First-principles data

WC predicts that Hf3Co3Ni3In2Ga (space group Imm2) has a total magnetic moment per atom of 0.1 Bohr magnetons per atom.

MACE-MPA-0 (machine-learned potential) predicts that ScLaPt2Al2 (space group P-3m1) (at 4 GPa) has a lowest zone-centre optic mode frequency (negative when imaginary) of 68.85 cm^-1.

HSE06 predicts that LiLa2NbO6 (space group P21/c) (+3% shear strain between [001] and [010]) has a theoretical band gap of 5.1 eV.

mBEEF gives orthorhombic ReRh₂ (space group Cmcm, no. 63) a formation energy from the elements of -0.2 eV/atom.